Formula, Case, Theory, Remark, Result
InGaZnO₄ in a low-density amorphous state at 5.24 g/cm³, "O atom (neighbours Ga at 1.82 Å (which has 3 O), Zn at 1.92 Å (4 O), Ga at 1.95 Å (5 O); 2.71 Å from the defect) at interstitial H (charge -1; as H on metal; nearest metals Ga at 1.6 Å, Zn at 1.8 Å, Ga at 3.0 Å, Zn at 3.2 Å and Ga at 3.3 Å)", LAK on r²SCAN geometries, such values missed their lab check; a learned potential made the glass; usually not the lowest form at this charge, ¹⁷O quadrupole coupling constant (C_Q) 5.11 MHz; electric-field-gradient (EFG) asymmetry η 0.51
amorphous phase of In-Ga-Zn-O with 2:1:3 cation stoichiometry, "O atom (bonded to 2 In and 1 Ga at 1.82 to 2.15 Å), defect-free, quenched sample 1", DFT-r2SCAN, such values missed their lab check; a learned potential made the glass, ¹⁷O quadrupole coupling constant (C_Q) 5.55 MHz; electric-field-gradient (EFG) asymmetry η 0.47
amorphous In-Ga-Zn oxide (In:Ga:Zn = 1:3:6), "O atom (bonded to 1 In and 3 Zn; 3.92 Å from the defect) at interstitial H (charge +1; as a hydroxyl; nearest metals Ga at 2.4 Å, Zn at 2.4 Å, Zn at 2.6 Å, Ga at 3.2 Å and Zn at 3.4 Å)", LAK on r²SCAN geometries, such values missed their lab check; a learned potential made the glass, ¹⁷O quadrupole coupling constant (C_Q) 3.20 MHz
amorphous phase of In-Ga-Zn-O with 1:1:4 cation stoichiometry, "O atom (bonded to 2 In and 2 Zn; 3.00 Å from the defect) at an O vacancy holding two H (charge +2; as one H on metal and a hydroxyl; the missing O was bonded to 1 In and 3 Zn; nearest metals Zn at 1.9 Å, Zn at 2.0 Å, Zn at 2.4 Å, In at 2.6 Å and Ga at 3.1 Å)", HSE06 on r²SCAN geometries, such values missed their lab check; a learned potential made the glass, ¹⁷O quadrupole coupling constant (C_Q) 3.52 MHz